Computed values

Ir2Sn2Zn (P-3m1)
functional: HSE06 hybrid DFT
V/N: 18 Å3/atom

WSe3 (tungsten triselenide) (Im-3), -3% biaxial strain in (001), no Poisson relaxation
functional: r2SCAN meta-GGA
⟨dNN⟩: 2.449 Å
shortest W–X distance (X in the first shell): 2.441 Å
maximum first-shell W–neighbour separation r_max: 2.471 Å

In4AlAs3Sb2 (R3m), +1.5% biaxial strain in the (0001) plane
functional: MACE-MPA-0 (machine-learned potential)
remark: without LO-TO splitting
maximum zone-center phonon frequency (no LO-TO splitting): 267 cm⁻¹

CdCsNaS2 (P3m1)
functional: WC
hole conductivity effective mass (directional harmonic mean): 0.847 m_e